## Na2Sb5O3(SCN)2F9 in P-1, no. 2
r2SCAN+rVV10 results
effective mass of electrons in the layer plane: 3.2 mₑ
m_e* (DOS): 6.4 mₑ
effective density of states in the conduction band at 300 K: 4.1e+20 cm⁻³
gap to the next-higher conduction band: 0.01 eV
effective mass (holes): 3.5 mₑ
in-plane hole effective mass m*_h,∥: 2.4 mₑ

## C6H6CuN8O4 in P21/c
r2SCAN+rVV10 results
effective mass of electrons in the layer plane: 49 mₑ
m_e* (DOS): 15 mₑ
effective density of states in the conduction band at 300 K: 1.5e+21 cm⁻³
energy separation to the next conduction band of the same spin: 0.00 eV
E_CBM(opposite spin) − E_CBM: 1.55 eV
effective hole mass for density of states calculations: 18 mₑ

## LiBr7 in P-1, no. 2
r2SCAN+rVV10 results
effective mass of electrons in the layer plane: 0.20 mₑ
m_e* (DOS): 3.3 mₑ
effective density of states in the conduction band at 300 K: 1.5e+20 cm⁻³
gap to the next-higher conduction band: 0.00 eV
effective mass (holes): 5.5 mₑ
in-plane hole effective mass m*_h,∥: 13 mₑ

## PdF2 in P2_1/c, no. 14
r2SCAN+rVV10 results
effective mass of electrons in the layer plane: 2.0 mₑ
m_e* (DOS): 3.1 mₑ
effective density of states in the conduction band at 300 K: 1.4e+20 cm⁻³
gap to the next-higher conduction band: 0.68 eV
effective mass (holes): 3.2 mₑ
in-plane hole effective mass m*_h,∥: 4.3 mₑ